Simulation summary

formula & symmetry & case & functional & remark & surface energy [J/m²] & observed \\
\hline
rhombohedral diindium trioxide & - & (0001) face, 7.2 Å slab & PBEsol & - & 1.14 & - \\
Mo2 Si6 W1 & No. 21 & (001) face, 19.7 Å slab & r2SCAN & - & 2.05 & - \\
Ge4 Ti1 V1 & No. 22 & (110) face, 6.5 Å slab & LDA & doubtful: it includes the strain energy of another functional's geometry & 1.48 & - \\
Ce1 P2 Rh2 & No. 129 & (100) face, 4.1 Å slab & MACE-MPA-0 (machine-learned potential) & - & 1.11 & - \\
As2 Cu2 Sr1 & No. 139 & (101) face, 3.9 Å slab & RPBE & doubtful: it includes the strain energy of another functional's geometry & 0.63 & - \\
B1 In1 P2 & No. 160 & (11-20) face, 7.4 Å slab & PET-OMat-S (machine-learned potential) & - & 0.14 & - \\
ordered Sc0.75Ga0.25N & No. 139 & (100) face, 6.7 Å slab & r2SCAN & - & 1.22 & - \\
β-trigermanium tetranitride & - & (0001) face, 6.2 Å slab & PBEsol & - & 2.08 & - \\
indium metal & No. 166 & (10-11) face, 14.4 Å slab & PBE & - & 0.30 & In (I4/mmm): mean surface energy = 0.63 J/m² (generally measured just below the melting point) \\
GaAl4As5 & Imm2 & (100) surface, 8.0 Å film & CHGNet 0.3.0+D3(BJ) (machine-learned potential) & - & 0.64 & - \\
AgCoGaO3 & Pmn21 & (100) surface, 8.0 Å film & PBE & - & 0.28 & - \\
Cu1 O2 Pt1 & No. 53 & (110) face, 8.2 Å slab & MACE-MPA-0 (machine-learned potential) & - & 1.07 & - \\